We ran r²SCAN on SrNi₅P₃ (Cmcm) and found that its V/N is 13.4 Å3/atom.